First-principles data

a-In-Zn-O (cation ratio In:Zn = 1:5), Zn atom (bonded to 4 O; 3.64 Å from the defect) at interstitial H (charge -1; as a hydroxyl; nearest metals Zn at 2.4 Å, Zn at 2.4 Å, Zn at 2.6 Å, Zn at 2.8 Å and In at 2.9 Å)
functional: LAK on r2SCAN geometries
remark: such values missed their lab check; a learned potential made the glass; it may ionize in a larger cell; metals trap two of the electrons, and in HSE06 such forms are almost never as stable as charge +1
quadrupole coupling C_Q of ⁶⁷Zn: -15.7 MHz

fluorinated α-Al2O3(0001), with 10.2 F per nm², ligand transfer F* + SiCl(CH3)3 → Cl* + SiF(CH3)3, which hands Cl to a top Al atom (originally bonded to 2 O and 2 F), 1.37 nm² cell
functional: transition-state theory on rev-vdW-DF2//r2SCAN+rVV10
remark: r2SCAN+rVV10 missed its lab check on barriers; the products lie above the transition state; the starting site has a lower form
log10 of the rate of crossing the barrier in s⁻¹ (from the gas at 1 Torr, per free site, 150 °C): 2.4
log10 of the rate of crossing the barrier in s⁻¹ (from the gas at 1 Torr, per free site, 250 °C): 2.0
log10 of the rate of crossing the barrier in s⁻¹ (from the gas at 1 Torr, per free site, 350 °C): 1.8
log10 of the rate constant of crossing the barrier in s⁻¹ (from the adsorbed state, 150 °C): 6.8
log10 of the rate constant of crossing the barrier in s⁻¹ (from the adsorbed state, 250 °C): 7.8
log10 of the rate constant of crossing the barrier in s⁻¹ (from the adsorbed state, 350 °C): 8.5

free-standing monolayer 1H-MoS2 at 6% biaxial tension with two S vacancies, one in each face and as close as possible, plus one adsorbed Au atom
functional: RPBE on r2SCAN+rVV10 geometries
remark: not checked against measurements; leaving the opening costs more
barrier to pass through the sheet from where it lands: 0.30 eV

bare C54-TiSi2(001), C atom (in C5H5; bonded to H and 2 C, and to Ti of the surface; one of 5 alike) of reacted TiCp(NMe2)3 (split into C6H18N3Ti (on Si and Ti) and C5H5 (on Ti)), coverage 0.64 per nm²
functional: PBEsol ΔSCF on r2SCAN+rVV10 geometries
remark: not checked against measurements; the thin slab distorts; the surface is metastable, as it has a lower form; other products may be lower
core-level C 1s binding-energy shift (relative to C bonded to H, 2 C and Ti in gaseous TiCp(NMe2)3, after adding the adsorbate-free surface's work function): -1.42 eV

baddeleyite (ZrO2), Cl incorporated on the O sublattice next to C incorporated on the O sublattice, charge 0, spin 1/2, on the O site with 4 Zr at a mean 2.21 Å and the O site with 3 Zr at a mean 2.09 Å, about C1 symmetry, nucleus: Zr with 6 O at 2.09 to 2.23 Å, 1 C at 2.27 Å and 1 Cl at 3.24 Å, 2.27 Å from the atom with the most spin
functional: r2SCAN on HSE06 geometries
remark: this charge is never the stable one; the isotropic part lacks core polarization; in a test radical the isotropic part was over 25% off the all-electron value
axial ⁹¹Zr hyperfine coupling b (A∥ = a + 2b): -1.44 MHz

amorphous In-Ga-Zn oxide (In:Ga:Zn = 4:1:1), O atom (bonded to 3 In and 2 Zn; 2.94 Å from the defect) at interstitial H (charge -1; as H on metal; nearest metals Zn at 1.7 Å, In at 1.9 Å, In at 3.1 Å, Zn at 3.2 Å and In at 3.2 Å)
functional: HSE06 on r2SCAN geometries
remark: such values missed their lab check; a learned potential made the glass; usually not the lowest form at this charge
quadrupole coupling C_Q of ¹⁷O: 2.00 MHz

rupture of the silicon–oxygen bond of the low-k organosilicate model compound Si(CH3)2(OH)-OSiH3 by the H2F3⁻ anion in an aqueous medium, 3 further explicit waters, etchant at 1 mol/L, associative path
functional: ωB97M-V/SMD//B3LYP-D4
remark: this method missed its lab check
Gibbs energy barrier at 25 °C (largest rise from the reactants or any minimum reached first): 73.5 kJ/mol
log10 of the Eyring rate per bond in s⁻¹ (25 °C, 1 mol/L of etchant): -0.1
log10 of the second-order Eyring rate constant per bond in L mol⁻¹ s⁻¹ (25 °C, dilute limit): -0.1

Si2N2O (space group Cmc21), Sc on Si's site, charge +1, spin 1, about C1 symmetry
functional: hybrid DFT (HSE06)
net spin on all the N atoms: 1.88 electrons
net spin on all the O atoms: 0.14 electrons
net spin on all the Sc atoms: -0.01 electrons
net spin on all the Si atoms: -0.01 electrons

the reactant complex of the gas-phase insertion SiH2I2 + GeH2 → GeH3SiHI2, singlet
functional: PW6B95-D3(BJ)//ωB97X-D3(BJ)
remark: not checked against measurements
enthalpy at 298 K relative to the separated reactants: -54.0 kJ/mol

Os adatom on Cu(111)
functional: RPBE
remark: the same calculation in r2SCAN+rVV10 missed its lab check on barriers
hopping diffusion barrier in the easiest direction: 0.037 eV

clean Rh(111), reaction OMe* → H2C=O* + H* (ligand's decomposition on a metal; following MeOH → OMe* + H), 0.99 nm² cell
functional: r2SCAN+rVV10
remark: not checked against measurements; r2SCAN+rVV10's magnetism here may be an artefact
reaction energy: -0.15 eV

ZnInGaO4 (space group #160), Fe incorporated on the In sublattice, ordered model, charge +2, 3 unpaired electrons, no free-carrier scattering, 1e20 defects/cm³
functional: HSE06 (partly with r2SCAN force constants) + T-matrix and Boltzmann transport
remark: the same calculation in r2SCAN missed its lab check on dopants that give free carriers; the defect's scattering is probably a little low; leaves out scattering by the defect's spin or reorientation; the change in the bonds probably reaches beyond the atoms calculated; the real, disordered material conducts heat much less well
mean phonon-defect scattering rate (1 THz): 0.60 ns⁻¹
mean phonon-defect scattering rate (1.5 THz): 3.1 ns⁻¹
mean phonon-defect scattering rate (2 THz): 9.9 ns⁻¹